Computed values

- Au1 Co2 Ti1 (P4/mmm, no. 123): r2SCAN size of the spin moment per titanium atom with spin-orbit interaction included 0.70 μ_B, size of the spin moment per cobalt atom with spin-orbit interaction included 1.12 μ_B, total spin moment M_spin with spin–orbit coupling (SOC) 1.04 μB per formula unit